DFT results

Ca2Ag12Al5 [R-3m] by r²SCAN => G 34.1 GPa, tensile modulus 90.4 GPa, Poisson ratio 0.33, density ρ 7.06 g/cm³, bulk modulus 86.5 GPa, A^U 0.13
Br₃OPa [C2/m] by r2SCAN+rVV10 => effective hole mass parallel to b 1.3 m0, hole effective mass at 12° from the normal to the bc plane 2.3 m0, hole effective mass at 12° from the c axis 5.2 m0
CaNi5Zn7 [Imm2] by r²SCAN => interband imaginary permittivity ε″ at 0.5 eV 109, interband imaginary permittivity ε″ at 0.75 eV 54, interband imaginary permittivity ε″ at 1 eV 35, interband imaginary permittivity ε″ at 1.25 eV 25, interband imaginary permittivity ε″ at 1.5 eV 21, interband imaginary permittivity ε″ at 2 eV 17
Y2CoIrAl4 [Amm2] by r²SCAN => resistivity × MFP, worst axis 19.4 ×10⁻¹⁶ Ω m²